Computed values

Crystal & Case & Theory & Remark & Gibbs energy of the transition state relative to the separated reactants (Si-O forms and Si-Br breaks, 25 °C) [kJ/mol] \\
\hline
cleavage of the Si–Br bond in the Si(SiH3)3–Br cluster model of halogen-etched silicon by OH⁻ in aqueous solution & 2 more waters included explicitly, 1 mol dm⁻³ etchant, proceeds directly with no adduct & LC-ωPBE-D3(BJ)/SMD//B3LYP-D4 & this method missed its lab check; no saddle was found, so a constrained structure stands in for it & 37.8 \\